First-principles data

Calculations on a F_O-B_Si pair in low quartz (silica) (charge state -1, total spin 1/2, approximate point group C1) with r2SCAN on HSE06 geometries (remark: this charge is never the stable one) yield a sum of B atomic spin populations of 0.01 electrons, a sum of F atomic spin populations of 0.11 electrons, a sum of O atomic spin populations of 0.24 electrons and a sum of Si atomic spin populations of 0.65 electrons.
Calculations on one H2O molecule in a-SiCN:H (21 at.% H, Si₄₆N₃₂C₂₆H₂₈) (at rest in the lowest-energy site of one cell, centered 2.14 Å from the nearest atom of the pristine glass, shortest contact H–N 2.00 Å) with r2SCAN+rVV10 (remark: the glass is a bond-switching model; for the intact gas, which may also react with the glass) yield a maximum guest harmonic frequency in the frozen-host approximation of 3800 cm^-1, a 2nd highest harmonic frequency of the guest (host atoms fixed) of 3460 cm^-1, a 3rd largest harmonic wavenumber of the guest species with the host immobilized of 1630 cm^-1, a 4th highest harmonic frequency of the guest (host atoms fixed) of 630 cm^-1, a 5th highest harmonic frequency of the guest (host atoms fixed) of 440 cm^-1 and a 6th highest harmonic frequency of the guest (host atoms fixed) of 260 cm^-1.
With DD-PBE0 on HSE06 geometries, we obtain for W_Si in 4H-silicon carbide (4H polytype, charge 0, spin 1, on the quasi-cubic site of Si, about C3v symmetry, nucleus: W with 4 C at 2.02 to 2.07 Å, part of the defect and with the most spin) (remark: transition-metal guests' couplings missed their lab check; much of the isotropic part may be the PAW potential's error; the PAW potential made test molecules' isotropic parts too large; the orbital term is left out, and may be large; the isotropic part lacks core polarization) a ¹⁸³W Fermi contact coupling a_iso of -98.8 MHz.
Calculations on the second transition state in the aqueous cleavage of the Si-O bond of Si(OH)3-OH by H3PO4 (3 further explicit waters, etchant at 1 mol/L, associative path; at this point: H transfer) with ωB97M-V/SMD//B3LYP-D4 yield a Si-O Wiberg bond order (bond to the leaving group) of 0.48, a partial charge on the central Si from IAO population analysis of 1.89 e and an IAO charge on the leaving O of -0.77 e.
With LAK on r2SCAN geometries, we obtain for an In atom (bonded to 5 O and 1 H; to 5 O without the defect; 1.92 Å from the defect) at an O vacancy holding one H (charge +1; as H on metal; the missing O was bonded to 2 In and 1 Ga; nearest metals Ga at 2.0 Å, In at 2.1 Å, In at 2.7 Å, Ga at 3.0 Å and Zn at 3.3 Å) in low-density amorphous InGaZnO₄ (5.53 g/cm³) (remark: such values missed their lab check, which had only other elements; a learned potential made the glass) a nuclear quadrupole interaction constant C_Q(¹¹⁵In) of 194 MHz.
Calculations on formation of the NCO⁻ fragment ion from gas-phase WCl₅(NCO)⁻ by neutral loss of WCl₅ with ωB97M-V//ωB97X-D3(BJ) (remark: not checked against measurements; far from the other functionals) yield a reaction energy for dissociation at 0 K of 3.24 eV.
With HSE06, we obtain for an O vacancy near the interface of amorphous Al2O3 on β-Ga2O3(-201) (3.4 Å into the amorphous Al2O3 from interface 2, at a site bonded to 3 Al) (remark: one site in one model; a nearby site is lower; a lower state of another sort isn't counted; a lower structure may be missing; this method missed its lab check) an effective correlation energy U_eff at charge state +1 of -0.95 eV.
Calculations on the band of the O-H stretch of hydrogen-bonded OH bonded to two Al and Hf (2 modes per cell) at the reacting site before the step O-H* + O-HfCl3* → (O)2HfCl2* + HCl (earlier: HfCl4 binds at O-H and loses Cl as HCl) on α-Al₂O₃(0001) (hydroxylated, bridging OH: 15.3 nm⁻²) (1.4 nm² supercell) with r2SCAN+rVV10 (remark: such values missed their lab check in r2SCAN+rVV10) yield a lowest harmonic normal-mode frequency within the band of 3372 cm^-1 and a harmonic vibrational frequency of the band's highest mode of 3402 cm^-1.
With ωB97M-V without VV10//ωB97X-D3(BJ), we obtain for gaseous CHClI (name: chloroiodomethyl radical) a μ_tot of 0.72 D.
With r2SCAN+rVV10, we obtain for AlMe3 adsorbed on hydroxylated monoclinic HfO2(-111), with 2.3 terminal OH, 2.3 bridging OH and 2.3 H2O per nm² (non-dissociative adsorption, θ = 0.76 nm⁻²) (remark: a bond of the surface opens) a surface distortion energy of 0.73 eV, an adsorbate distortion energy of 0.51 eV, an adsorbate-surface interaction energy E_int at the adsorbed geometry of -2.89 eV and a nonlocal vdW term of the adsorption energy of -0.40 eV.
Calculations on an O atom (bonded to 2 In and 1 Ga; 2.67 Å from the defect) at interstitial H (charge -1; as H on metal; nearest metals Ga at 1.5 Å, Ga at 2.5 Å, In at 2.6 Å, In at 3.0 Å and In at 3.1 Å) in amorphous InGaZnO_x (In/Ga/Zn molar ratio 2/2/1) with r²SCAN (remark: such values missed their lab check; a learned potential made the glass; usually not the lowest form at this charge; includes a lasting rearrangement of the glass) yield a nuclear quadrupole coupling constant C_Q of ¹⁷O of 4.73 MHz and a quadrupolar asymmetry parameter ηQ of 0.47.
With rev-vdW-DF2//r2SCAN+rVV10, we obtain for the reaction Ga(CH3)3(g) → Ga(CH3)2* + CH3* (dissociative adsorption; Ga(CH3)2 goes to the N atom and CH3 to the Al atom) at two bonded surface atoms (bare Al and bare N) on clean AlN(11-20) (1.07 nm² cell) (remark: not checked against measurements) a precursor-state adsorption energy before reaction (negative = bound) of -1.98 eV and a ΔE_rxn from the separated reactants to the product, at the most favourable site found of -1.67 eV.
Calculations on the reaction SiH3OCH(CH2N(CH3)2)(CH3)* → dmap* + SiH3* on Ni/Si-terminated NiSi(010) (axes b < a < c) (dmap: 1-dimethylamino-2-propoxide) with rev-vdW-DF2 (remark: the saddle has no imaginary mode on a rigid slab; the barrier may be too low, as DFT didn't follow the whole path; it probably has a faster way to split) yield an O-Si separation at the saddle point for the dissociating bond of 2.20 Å, a Bader charge on the adsorbate in the transition state (net) of -0.65 e and a ΔZPE‡ (forward) of 0.03 eV.
Calculations on the reaction MoCl4* + H2 → MoHCl3* + HCl on amorphous TiO₂ with 4.1 OH/nm², functionalized by O-H* + MoCl₅ → O-MoCl₄* + HCl (10 Pa gas pressure, 1.46 nm² cell) with transition-state theory on rev-vdW-DF2//r2SCAN+rVV10 (remark: not checked against measurements; one patch of a glass that a learned potential made) yield an Arrhenius activation energy for reaction from the adsorbed state (250 °C) of 1.23 eV, a log10 of the rate constant from the adsorbed state in s⁻¹ at 250 °C of 0.1, a log10 of the backward rate constant (s⁻¹) at 250 °C of 12.4, an EA (Arrhenius) for volatile product desorption at 250 °C of 0.44 eV, a log10 of the first-order rate constant for desorption of the gaseous product in s⁻¹ at 250 °C of 11.2 and a base-10 logarithm of the reactive sticking coefficient, 250 °C of -14.5.
Calculations on bis(cyclopentadienyl)cobalt adsorbed on a full inhibitor layer of aniline (bound by aniline → C6H6N* + ½ H2; 2.0 per nm²) on bare Co(0001) (1.47 nm² cell) with optB88-vdW//r2SCAN+rVV10 (remark: not checked against measurements; its electronic state is in doubt; the inhibitors move aside, over an unknown barrier) yield a molecular E_ads, negative for exothermic adsorption of -1.15 eV.
With HSE06 (partly with r2SCAN force constants) + T-matrix and Boltzmann transport, we obtain for V_N in beta-silicon nitride [P6₃/m] (N site at Wyckoff 2c (3-fold axis), q = +1, without phonon–carrier scattering, defect density 1e20 cm⁻³) (remark: the same calculation in r2SCAN missed its lab check on dopants that give free carriers; the defect's scattering is probably a little low; this method makes the pure crystal's conductivity far too high; a lower structure may have been missed; this charge state may not be the stable one) a phonon thermal conductivity normal to the c-axis at 300 K of 75.6 W/(m·K) and a κph(300 K) along c of 162 W/(m·K).
With ωB97M-V//ωB97X-D3(BJ), we obtain for the gas-phase dissociative ionization e⁻ + NiCl2(NH3) → NiCl2 + NH3⁺ + 2 e⁻ (remark: not checked against measurements) a thermodynamic threshold energy at 0 K of 11.30 eV.
With r2SCAN-D4//ωB97X-D3(BJ), we obtain for the gas-phase ion-pair formation e⁻ + Ge(iPr)Cl3 → Ge(iPr)Cl2⁺ + Cl⁻ + e⁻ (remark: not checked against measurements) a thermodynamic threshold energy at 0 K of 7.86 eV.
Calculations on S_Al in CuAl₂(001) (θ phase, Al termination, depth 4.7 Å) (S displaced from the lattice site after relaxation) with RPBE on rescaled rev-vdW-DF2 geometries (remark: the same calculation in rev-vdW-DF2 missed its lab check on pure metals) yield a ΔE for host + H₂S(g) → host with S replacing one Al + H₂(g) + Al(s) of 1.01 eV.
Calculations on the reaction CH₃C(CH)O* + O* → CH₃C(C)O* + OH* on the Mo(110) surface with harmonic transition-state theory on RPBE//rev-vdW-DF2 yield a log10 of the forward rate coefficient in s⁻¹ per surface site at 200 °C, for unit coverages of the reactants of 0.3, a log10 of the forward rate coefficient in s⁻¹ per surface site at 300 °C, for unit coverages of the reactants of 2.5, a log10 of the forward rate coefficient in s⁻¹ per surface site at 400 °C, for unit coverages of the reactants of 4.1 and a log10 of the reverse rate constant in s⁻¹ at 300 °C, per site at unit coverages of 9.4.
Calculations on a two-atom system of uncharged Cr and W in free space (lowest electronic state found, classical scattering, repulsive part of the potential, vs. center-of-mass energy) with scalar-relativistic r2SCAN (remark: not checked against measurements) yield a diffusion cross-section Q⁽¹⁾ at E = 100 eV of 3.80 Å², a diffusion cross-section Q⁽¹⁾ at E = 300 eV of 2.55 Å², a diffusion cross-section Q⁽¹⁾ at E = 1000 eV of 1.51 Å² and a diffusion cross-section Q⁽¹⁾ at E = 3000 eV of 0.826 Å².
With r²SCAN, we obtain for an O atom (neighbours Ga at 1.88 Å (which has 2 O), Zn at 2.04 Å (4 O), Zn at 2.19 Å (5 O), In at 2.29 Å (6 O); 3.13 Å from the defect) at an O vacancy holding one H (charge 0; as H on metal; the missing O was bonded to 1 In, 1 Ga and 1 Zn; nearest metals Zn at 2.0 Å, Ga at 2.2 Å, In at 2.2 Å, Ga at 3.0 Å and Zn at 3.5 Å) in amorphous InGaZnO_x (In/Ga/Zn molar ratio 2/1/1) (remark: not checked against measurements; a learned potential made the glass; the structure isn't a minimum in HSE06; it may ionize in a larger cell; this form is never the stable one in HSE06) an oxygen-17 isotropic hyperfine coupling (HFC) of -76.0 MHz, a principal ¹⁷O HFCC (smallest in magnitude) of -57.0 MHz, a principal value of A(¹⁷O) with the second-largest magnitude of -58.0 MHz and a ¹⁷O hyperfine principal value (largest in magnitude) of -112 MHz.
With r2SCAN with HSE06 band edges, we obtain for Cl_C in carbon (C) [Fd-3m] (remark: such peaks were too low in GaN) a PL peak position for radiative electron capture by the +1 charge state of 2.07 eV.
Calculations on the conversion of cyclo[CH₂CH₂CHCHCH] to cyclopentadiene and atomic hydrogen (all species adsorbed) on the aluminum/rhodium-terminated (110) plane of RhAl with r2SCAN+rVV10//rev-vdW-DF2 (remark: the same calculation in rev-vdW-DF2 missed its lab check) yield a forward activation barrier from the adsorbed reactant of 0.79 eV.
Calculations on B2 LaAg (r²SCAN geometry) with r2SCAN + Boltzmann transport with a constant mean free path (remark: this method missed its lab check; the lattice has imaginary phonons at 295 K in one or more functionals) yield an apparent carrier concentration from the magnitude of the mean Hall coefficient at 295 K of 4.44 ×10²² cm⁻³ and a Hall mobility μH at 295 K per nanometer of mean free path of 1.16 cm²/Vs.
Calculations on an O atom (bonded to 3 In and 1 Zn at 1.92 to 2.23 Å) in amorphous In-Ga-Zn oxide (In:Ga:Zn = 5:1:3) (defect-free, quenched sample 2) with HSE06 on r2SCAN geometries (remark: such values missed their lab check; a learned potential made the glass) yield a nuclear quadrupole coupling constant C_Q of ¹⁷O of -0.79 MHz.
With r2SCAN with a full core hole, we obtain for an O atom (neighbours Zn at 1.90 Å (which has 4 O), In at 2.10 Å (6 O), In at 2.16 Å (6 O)) in amorphous In-Ga-Zn oxide (In:Ga:Zn = 5:1:6) (defect-free, quenched sample 2, 1 eV broadening, energy scale calibrated to ZnO's measured peak) (remark: not checked against measurements; a learned potential made the glass) a peak absorption cross section at the oxygen K edge (1st peak out of 2) of 1.12 Mb and an oxygen K-edge photoabsorption cross section at peak 2 of 2 of 0.82 Mb.
Calculations on a two-atom system of uncharged Ne and Ba in free space (energies in the center-of-mass system, collision at zero impact parameter, lowest state found) with scalar-relativistic r2SCAN (remark: not checked against measurements) yield a distance of closest approach at 1000 eV of 0.510 Å.
Calculations on the reaction CHCHCHCC* → CHCHCH* + C2* on Si-terminated PtSi(011) (axes b < a < c) with harmonic transition-state theory on optB88-vdW//rev-vdW-DF2 (remark: the same calculation in rev-vdW-DF2 missed its lab check on barriers) yield a log10 of the reverse rate constant in s⁻¹ at 300 °C, per site at unit coverages of 4.6.
With ωB97M-V//r2SCAN+rVV10, we obtain for the etch reaction SnF4(s) + 3 Hhfac(g) → SnF(hfac)3(g) + 3 HF(g) of SnF₄ bulk phase [I4/mmm] (remark: only r2SCAN+rVV10 has a lab check's verdict) a ΔE_rxn per atom removed (overall reaction) of 1.42 eV.
With ωB97M-V/C-PCM//B3LYP-D4, we obtain for the aqueous reaction H2O + Nb(O)(OH)2(NHNb(O)(OH)2) → Nb(O)(OH)2(NH2) + Nb(O)(OH)3 (undissociated molecules at 1 mol/L in pure water, no explicit solvent) (remark: checked against only a few measurements) a reaction free energy at 25 °C of -52.6 kJ mol⁻¹.
With GGA-PBEsol, we obtain for the band of the antisymmetric C-H stretch of CH3 bonded to Si (2 modes per cell) at the reacting site before the step SiH2CH3* → SiH* + CH4(g) (at two bonded surface atoms (Si-SiH2CH3 and Si-H)) on Si(110) surface with all other sites capped by H (1.3 nm² supercell) (remark: not checked against measurements) an IR band intensity per simulation cell (electric field along the surface normal) of 0.4 km/mol.